{"formula": "single W adatom on α-cristobalite SiO2(101) with 2.4 OSiMe3 and 2.4 OH per nm²", "case": "non-reacted adsorption configuration", "xc": "r2SCAN+rVV10", "remark": "this method missed its lab check; may include a change of the surface itself; an atom lies within the surface; rests on an intact structure that is metastable against reacting with the surface", "binding energy against the free atom (positive if bound) [eV]": 0.53}
{"formula": "Ni(CH2CHCH2)2 adsorbed on Ni/Si-terminated NiSi(111) precovered with 5.2 I per nm²", "case": "1.16 nm² cell", "xc": "rev-vdW-DF2", "remark": "this method missed its lab check on clean surfaces; the layer rearranges into a higher form than its reference, and a lower one may exist", "adsorption energy (negative if bound) [eV]": -0.99, "change in adsorption energy from the clean surface (positive if weaker) [eV]": 2.21}
{"formula": "the reaction Hf(NH2)CpCl* → Hf(NH2)Cl* + (Cp)* on Hf/N-terminated HfN(100)", "xc": "rev-vdW-DF2", "remark": "this method puts whole depositions too far uphill", "reaction energy (each species adsorbed separately) [eV]": 0.40}
{"formula": "HfO4Zr", "sg": "Pc", "case": "complex formed by an interstitial H atom and W substituting for Hf, total magnetic moment 2 μB for q = +1 and 1 μB for q = 0, metastable configuration at q = +1", "xc": "DD-r2SCAN", "remark": "a lower electronic state was found; such values missed their lab check", "relaxation energy (charge +1, from the geometry of charge 0) [eV]": 3.29}